Calculated properties

the aqueous cleavage of the Si-O bond of Si(OH)-O at a corner of the cube Si8O12, whose other corners bear H (a cluster model of SiO2) by H3PO4, 3 further explicit waters, etchant at 1 mol/L, associative path / PBE0-D3(BJ)/SMD//B3LYP-D4 (remark: this method missed its lab check) / Gibbs energy of the reactant complex relative to the separated reactants (25 °C) 10.1 kJ/mol / Gibbs energy of the first transition state relative to the separated reactants (Si-O forms, 25 °C) 62.9 kJ/mol / Gibbs energy of the intermediate relative to the separated reactants (adduct, 25 °C) 58.2 kJ/mol / Gibbs energy of the second transition state relative to the separated reactants (Si-O breaks and 2 H transfers, 25 °C) 80.6 kJ/mol / Gibbs energy of the product complex relative to the separated reactants (25 °C) 21.3 kJ/mol
gaseous Rh(PF3)⁻, singlet, anion of: (trifluorophosphine)rhodium / B2GP-PLYP-D3(BJ)//ωB97X-D3(BJ) / electronic energy of the triplet relative to the singlet 0.89 eV
polar orthorhombic (Pca21) HfO₂, +1% biaxially strained (001) film, homogeneous polarization reversal along the T-phase path / r2SCAN+rVV10 (remark: not checked against measurements) / switching barrier 87.0 meV per formula unit / spontaneous polarization (half the charge switched along c) 50.5 μC/cm²
a-Al₂O₃ with a surface OH coverage of 7.2 per nm², reaction Mo(cht)(CO)3 → Mo(cht)(CO)2* + CO (Mo(cht)(CO)3 = tricarbonyl(cycloheptatriene)molybdenum) at a full inhibitor layer of acetylacetone (enol) (bound by Hacac + OH* → C5H7O2* + H2O; 3.6 per nm²), less one molecule per cell,, 1.11 nm² supercell, gas pressure 10 Pa / transition-state theory on optB88-vdW//r2SCAN+rVV10 (remark: not checked against measurements; a lower path may exist; an unconfirmed saddle; one patch of a glass that a learned potential made; the slab has a lower form; with estimated vibrations) / log10 of the net rate per site in s⁻¹, ignoring competing reactions (150 °C) -25.7 / log10 of the net rate per site in s⁻¹, ignoring competing reactions (250 °C) -21.2 / log10 of the net rate per site in s⁻¹, ignoring competing reactions (350 °C) -18.1